{"compound": "gas-phase ion-pair formation e⁻ + GaH2(OtBu) → GaH2⁻ + OtBu⁺ (rearranged) + e⁻", "method": "PBE0-D3(BJ)//ωB97X-D3(BJ)", "remark": "not checked against measurements", "thermochemical threshold at 0 K [eV]": 8.67}